DFT results

formula  method  remark  longest Si-Cl bond length in the adsorbate [Å]
SiCl3N(C(CH3)(NCH3))(CH3)/NiSi(010) (Ni/Si-terminated, b < a < c)  rev-vdW-DF2  a lower, chelated state may have been missed  2.08